First-principles data

r²SCAN run on Al1 B3 Ca1 O7 (space group #67), zinc replacing aluminum, 1 out of 4 finished: total spin magnetic moment of the cell = 1 μ_B, maximum spin magnetic moment on a single atom = 0.188 μ_B
PBEsol+DMFT run on (10-10)-oriented Cu4 In1 Mn1 surface (space group #186), 4.2 Å thick finished: highest long-lived on-site d-electron moment in the paramagnetic (PM) phase = 3.797 μ_B, largest instantaneous d-electron local moment = 3.875 μ_B
r²SCAN+D3(BJ)-ATM run on InGa5Se5S (space group Cm), sheet, 1 layer finished: energy of cleavage = 0.22 J/m^2
r²SCAN run on Cu2 In1 Mg1, film with its surfaces parallel to the (110) planes, ca. 11 Å thick, outermost copper exchanged for gold finished: vacuum work function = 4.18 eV